Compound	Space group	Case	Method	Remark	Result
orthorhombic SnSi2	Fddd	-	PBEsol	-	average volume per atom 24.4 Å³/atom
monoclinic NbBiS2Se2	Pm	-	LDA	doubtful: it includes the strain energy of another functional's geometry	formation energy -0.61 eV per atom
chromium dioxide	-	(001) film, thickness ≈ 7 Å	r2SCAN	-	largest local magnetic moment (spin contribution) 2.773 μB
trigonal Zn4Cd3MgO8	P3m1	neutral Zn interstitial, 32-atom cell, chemical potentials of the pure elements	PBE+D3(BJ)	doubtful: it includes the strain energy of another functional's geometry	ΔEf 2.33 eV